| compound | theory | remark | result |
|---|---|---|---|
| P4132 Ta3Al2C(110) on P212121 Rb2S5(001) | r²SCAN+rVV10 | this method failed a lab check: work of separation | work of separation per unit area 3.06 J m-2 |
| bcc W(111)/Ca$_3$Ti$_2$O$_7$(100) interface | r²SCAN+rVV10 | this method failed a lab check: work of separation | work of separation per unit area 2.20 J m-2 |
| F-43m ZnS(110) on P63/mmc LiO(11-20) | r²SCAN+rVV10 | - | work of separation per unit area 0.788 J m-2; smallest cross-interface atomic separation 2.10 Å; interface dipole 1.27 eV |
| La$_2$Si$_2$O$_7$(001)/MnPS$_3$(001) interface | r²SCAN+rVV10 | - | work of separation per unit area 0.440 J m-2; smallest cross-interface atomic separation 1.69 Å; interface dipole -1.20 eV |
| HfRu(110)/tetragonal BaTiO$_3$(110) interface | r²SCAN+rVV10 | this method failed a lab check: work of separation | work of separation per unit area 2.35 J m-2 |
| PdCoO$_2$(01-12)/Cd(10-10) interface | r²SCAN+rVV10 | - | work of separation per unit area 1.42 J m-2; smallest cross-interface atomic separation 2.32 Å; contact potential across the interface 1.19 eV |
| I-42d CuGaSe2(110) on F-43m AlP(110) | r²SCAN+rVV10 | - | work of separation per unit area 1.70 J m-2; smallest cross-interface atomic separation 2.21 Å; interface dipole -0.0303 eV |
| IrGe(001)/BaNbO$_3$(100) interface | r²SCAN+rVV10 | - | work of separation per unit area 1.68 J m-2; smallest cross-interface atomic separation 1.89 Å; contact potential across the interface 2.35 eV |